Within PBEsol, RhCo2Ag [P3m1] is found to have a DOS within ~0.4 eV of EF of 0.955 states/eV per atom, a spin polarisation in the vicinity of the Fermi level of -25.92 % and a largest local magnetic moment (spin contribution) of 1.817 Bohr magnetons.
Within PBEsol+SOC, Cl_S in MoWSSe3 [Pmm2, orthorhombic] (substitution level 1/8) is found to have a total spin magnetic moment of the cell of 0.989 Bohr magnetons, a largest local magnetic moment (spin contribution) of 0.335 Bohr magnetons and a largest single-atom μ_orb (magnitude) of 0.007 Bohr magnetons.
Within r²SCAN+D3(BJ)-ATM, Hg_Tl in thallium gallium fluoride (TlGaF6) [R-3, rhombohedral] (substitution level 1/4) is found to have a total spin magnetic moment of the cell of 1 Bohr magnetons and a largest local magnetic moment (spin contribution) of 0.307 Bohr magnetons.
the Ta-Fe-Al-Ga compound Ta6FeAlGa [P-6, hexagonal] was studied in PBEsol, where its mean atomic volume equals 16.4 Å³ per atom.
Within PET-OMat-S (machine-learned potential), the Fe-Ni compound FeNi4 [C2/m, monoclinic] (remark: without LO-TO splitting) is found to have a highest-frequency Γ mode without LO–TO splitting of 273 cm-1.
Within LDA, a sheet of Ta2CSb2 [R-3m] (2 layers) is found to have a DOS within ~0.2 eV of EF of 0.421 states/eV per atom.
the Ba-Sr compound Ba5Sr4 [I4/mmm, tetragonal] was studied in OFR2, where its DOS within ~0.4 eV of EF equals 1.514 states/eV per atom.
V_Zn^× in InZnGeN3 [P21, monoclinic] (simulation box of 36 atoms) was studied in r²SCAN, where its total spin magnetic moment of the cell equals 2 Bohr magnetons and its largest local magnetic moment (spin contribution) equals 0.635 Bohr magnetons.
Within r²SCAN, V_Zn^× (site 2 of 4) in magnesium zinc sulfide (Mg3Zn4S7) [Cm, monoclinic] (simulation box of 42 atoms) is found to have a total spin magnetic moment of the cell of 2 Bohr magnetons and a largest local magnetic moment (spin contribution) of 0.292 Bohr magnetons.
V_C^× in scandium cobalt nickel carbide (ScCo2NiC) [P4/mmm, tetragonal] (30-site supercell, all Δμ = 0 relative to the elemental phases) was studied in PBEsol, where its ΔEf equals -0.35 eV.
Within HSE06, P_Te in copper titanium telluride (Cu4TiTe4) [I-42m, tetragonal] (substitution level 1/16) (remark: doubtful: it includes the strain energy of another functional's geometry) is found to have a substitutional energy of 1.15 eV.
Within HISS, a (100)-oriented surface of Fe-Co-Ni compound FeCo4Ni8 [C2/m, monoclinic] (11.6 Å slab) is found to have a calculated energy gap of 0.00 eV.
Within HSE06, In_Hg (site 1 of 3) in mercury zinc telluride (Hg5ZnTe6) [Pmm2, orthorhombic] (substitution level 1/10) is found to have a calculated HOMO-LUMO gap of 0.000 eV.
Li_In in wurtzite InN (substitution level 1/18) was studied in LDA, where its calculated HOMO-LUMO gap equals 0.000 eV.
the Sr-Mg-Cu compound SrMg3Cu [P21/m, monoclinic] was studied in MACE-MPA-0 (machine-learned potential) (remark: without LO-TO splitting), where its highest-frequency Γ mode without LO–TO splitting equals 240 cm-1.
Within PBEsol, nickel tantalum oxide (NiTaO4) [I41md, tetragonal] is found to have a minimum optical phonon frequency ω_min at the Γ point (imaginary modes negative) of 101.5 cm-1.